{"formula": "cubic wolfram (W)", "sg": "No. 229", "case": "freestanding 0.67-nm-thick (110)-oriented thin film, 3-atomic-layer slab, ordered F adsorption on the top side at a coverage of 7 × 10¹⁴ atoms/cm²", "xc": "PBEsol + non-self-consistent spin-orbit coupling on rescaled r²SCAN geometries", "electronic density of states D(EF) per atom of the conducting material [states/(eV atom)]": 0.710}